Simulation summary

zircon (ZrSiO4), complex formed by a missing Zr atom and H in an interstitial position, net charge -3 e | DFT (r2SCAN) (remark: such values missed their lab check, which had only other elements) | initial-state Zr 3d binding-energy shift from the perfect crystal (one atom 3.2 Å from the defect's centre) -0.86 eV | initial-state Zr 3d binding-energy shift from the perfect crystal (one atom 4.1 Å from the defect's centre) -1.25 eV
ordered Hf0.5Zr0.5O2 (space group Pc), complex formed by O-site C and Hf-site Ti, polar orthorhombic polymorph, (001) planes occupied alternately by hafnium and zirconium, defect of net charge -2 at the oxygen position 2.12 to 2.24 Å from 2 Hf and 2.15 to 2.26 Å from 2 Zr | DFT (r2SCAN) (remark: such values missed their lab check, which had only other elements) | initial-state Zr 3d binding-energy shift from the perfect crystal (one atom 2.6 Å from the defect's centre) -0.96 eV | initial-state Hf 4f binding-energy shift from the perfect crystal (one atom 2.7 Å from the defect's centre) -0.70 eV | initial-state Zr 3d binding-energy shift from the perfect crystal (one atom 2.9 Å from the defect's centre) -0.79 eV